First-principles data

L11 AgSbTe2, (11-20)-oriented surface, film thickness 4.4 Å | PBE | ionization potential: 4.36 eV
AlIn2P3 [#156], (11-20)-oriented surface, film thickness 6.2 Å | PBEsol+D3 | ionization potential: 5.38 eV
Zn6SeTe5 [#5], (100)-oriented surface, film thickness 19.1 Å | HSE06@PBE | ionization potential: 5.68 eV
vacancy-ordered double perovskite SnCs2Br6 [#225], (111)-oriented surface, film thickness 6.2 Å | HSE06@PBE | ionization potential: 7.13 eV
zinc-blende SiGe, (110)-oriented surface, H-passivated thin film, t = 7.8 Å | PBE | ionization potential: 4.56 eV
Ga2NAs [#156], (11-20)-oriented surface, film thickness 3.6 Å | PBEsol | ionization potential: 5.32 eV
thortveitite-type In2Ge2O7 [C2/m], (110) surface, 10.6 Å film | PBE | ionization potential: 7.38 eV
MoWSe4 [#51], 2D slab, 2 layers thick | r2SCAN+D3(BJ) | ionization potential: 5.25 eV
SnZrS4 [#74], (110)-oriented surface, film thickness 5.1 Å | HSE06@PBE | ionization potential: 6.57 eV
chalcopyrite CuInS2 [I-42d], (110) surface, 9.9 Å film | PBE | ionization potential: 5.10 eV; vs lab value: CuInS2 (I-42d): ionisation energy 5.05 eV
t-ZrO2, (100)-oriented surface, film thickness 8.9 Å | optB88-vdW | ionization potential: 5.59 eV
Au2O3 [#43], (010)-oriented surface, film thickness 12.8 Å | PBE | ionization potential: 6.54 eV